Calculated properties

YOs2Ge2 (space group I4/mmm) | r2SCAN meta-GGA | stiffness matrix element C33: 248.9 GPa | stiffness matrix element C44: 68.94 GPa | ν_VRH: 0.307 | isotropic aggregate VP: 4.736 km/s | aggregate shear-wave velocity VS: 2.499 km/s | θD from the mean sound velocity: 318.8 K
TaI3Br (space group C2/m) | r2SCAN+D3(BJ) | average distance from the I site to the atoms in its nearest-neighbour shell: 2.805 angstrom
MgAg2MnO4 (space group P2/m) | HSE06 hybrid DFT | formation energy: -1.39 eV atom⁻¹
GeSi5 (space group P2/c), +1% biaxial strain in the (001) plane | DFT (PBEsol) (remark: doubtful: the gap is so narrow that the bands may be inverted) | hole eff. mass (directional harmonic avg.): 0.202 m_0
CaCuO2 (space group Cmmm), uniaxially strained by +0.5% along [001] | HSE06 hybrid DFT | cell volume per atom: 11.8 Å³/atom
Hg3ZrSe2Br6 (space group P2_1/c) | CAM-B3LYP | computed E_gap: 5.78 eV
Cd3Mg3TeS3Se2 (space group Cm) | SevenNet-l3i5 (machine-learned potential) | Voigt–Reuss–Hill shear modulus: 15.89 GPa | VRH Young's modulus: 42.74 GPa | ν_VRH: 0.345 | isotropic aggregate VP: 4.109 km/s | aggregate shear-wave velocity VS: 1.999 km/s | θD from the mean sound velocity: 221.4 K
Re2MoTe6 (space group C2/m) | vdW-DF2 | electronic density of states near the Fermi level (within about 0.2 eV): 0.969 states/eV per atom
Rb2LiAuH6 (space group I4/mmm) | DFT (PBEsol) | Voigt–Reuss–Hill shear modulus: 11.86 GPa | VRH Young's modulus: 28.48 GPa | stiffness matrix element C11: 33.06 GPa | stiffness matrix element C12: 5.60 GPa | stiffness matrix element C13: 10.17 GPa
SiCl3 (space group R-3) | vdW-DF2 | cell volume per atom: 28.6 Å³/atom
zinc blende InN, under +4.5% shear between [110] and [001] | MS-PBEl | E(ε) − E(0): 7.313 meV/atom | shear stress: 3.442 GPa
Fe2WCSn (space group P4/mmm) | PET-OMat-S (machine-learned potential) | formation energy: 0.16 eV atom⁻¹
KAgTlAlS4 (space group I-4) | r2SCAN meta-GGA | hole eff. mass (directional harmonic avg.): 1.203 m_0
Ti4Ru (space group I4/m) | DFT-LDA (remark: doubtful: it includes the strain energy of another functional's geometry) | formation energy: -0.32 eV atom⁻¹
Cd2SnS2Te (space group P-3m1) | PET-OMAD-S (machine-learned potential) | cell volume per atom: 23.3 Å³/atom
Mg2YAsO6 (space group R3), R3 order with 54% unlike pairs | HSE06 hybrid DFT | length of lattice vector a: 5.189 angstrom | unit cell dimension c: 13.54 angstrom | mass density: 4.867 g cm⁻³ | mean nearest-neighbour (NN) spacing: 1.915 angstrom
Ti2CrMo (space group P4/mmm) | DFT (PBEsol) | electronic density of states near the Fermi level (within about 0.2 eV): 1.347 states/eV per atom | mean Fermi speed: 3.588 10⁵ m/s | spin polarization around the Fermi energy: -22.94 % | largest atomic spin magnetic moment: 1.678 μB
Pt4NiCd (space group P4/mmm) | MS-B86bl (remark: doubtful: it includes the strain energy of another functional's geometry) | formation energy: -0.14 eV atom⁻¹
Mo2TiS6 (space group P-31m), on the lattice of Hf2TiS6 | rev-vdW-DF2 | electronic density of states near the Fermi level (within about 0.2 eV): 0.845 states/eV per atom | spin polarization around the Fermi energy: -3.10 % | largest atomic spin magnetic moment: 0.098 μB
Nb3Se (space group Pm-3n) | r2SCAN+rVV10 | electronic density of states near the Fermi level (within about 0.2 eV): 0.542 states/eV per atom
KHgF3 (space group Pm-3m) | GW (G0W0@PBE) | computed min. direct gap: 5.264 eV
Ni4Au5 (space group I4/mmm) | DFT (PBEsol) | net magnetic moment μ: 0.11 μB/atom
Ba3Ti2O7 (space group Imm2) | r2SCAN meta-GGA (remark: doubtful) | hole eff. mass (directional harmonic avg.): 6.229 m_0
BaPbCu2Se2F2 (space group P4mm) | HSE06 hybrid DFT (remark: doubtful: it includes the strain energy of another functional's geometry) | formation energy: -1.68 eV atom⁻¹
Pd5Ag2Te (space group I4mm), +2.4% uniaxial strain along [001] | mBEEF | computed E_gap: 0.00 eV
Ni6Ga2Zn (space group C2/m) | DFT (PBEsol) | softest optical mode frequency at q = 0 (negative if unstable): -78.84 cm-1
NpI3 (space group P6_3/m) | HISS (remark: not the ground state) | cell volume per atom: 38.7 Å³/atom
CuSiO3 (space group Pmma) | PBEsol+D3(BJ) (remark: not the ground state) | largest atomic spin magnetic moment: 0.629 μB
6H-Ba3SrTa2O9, (0001)-plane biaxial strain: +2.4%, cell clamped out of plane | HSE06 hybrid DFT | mean nearest-neighbour (NN) spacing: 2.158 angstrom | minimum first-shell distance around Ta: 1.905 angstrom | maximum distance from Ta to its first-shell neighbors: 2.145 angstrom
Mn2FePtPd2 (space group P4mm), uniaxially strained by +3% along [110], zero transverse strain | DFT (PBEsol) (remark: not the ground state) | reflectivity R(λ = 589 nm): 54.37 % | refractive index at 589 nm: 2.814 | k (589 nm): 3.181 | refractive index at 193 nm: 1.074 | k (193 nm): 1.654
ordered W0.5Mo0.5Se0.75Te1.25 (space group P3m1), (0001)-plane biaxial strain: -3% | rSCAN (remark: doubtful) | hole eff. mass (directional harmonic avg.): 0.789 m_0
γ-TiCu | r2SCAN meta-GGA | length of lattice vector a: 3.101 angstrom | unit cell dimension c: 5.865 angstrom | mass density: 6.560 g cm⁻³ | mean nearest-neighbour (NN) spacing: 2.581 angstrom | minimum first-shell distance around Cu: 2.539 angstrom | maximum distance from Cu to its first-shell neighbors: 2.717 angstrom [experiment: a = 3.13, c = 5.91 Å (γ, tetragonal, X-ray powder diffraction); TiCu (amorphous): density = 6.25 g/cm³]